Compound & System & Method & Remark & q(E$_{F}$ = E$_{VBM}$), a-Al$_{2}$O$_{3}$ [e] & Thermodynamically stable charge state for E$_{F}$ at the a-Al$_{2}$O$_{3}$ CBM [e] \\
\hline
an O vacancy with added 2 H near the interface of amorphous Al2O3 on amorphous SiO2 & 1.2 Å into the amorphous Al2O3 from interface 1 & HSE06 hybrid DFT & one site in one model; shallow levels aren't counted; the passivant doesn't stay bonded at the defect; a nearby site is lower; a lower state of another sort isn't counted; includes a wider rearrangement of the stack & 4 & 0.00 \\